{"formula": "Y3Co2", "case": "(0001) film, about 12 Å thick", "xc": "HSEsol", "work function φ [eV]": 2.56}
{"formula": "Zr5C4N", "sg": "Immm", "xc": "PET-OMAD-S (machine-learned potential)", "volume [Å^3/atom]": 12.5}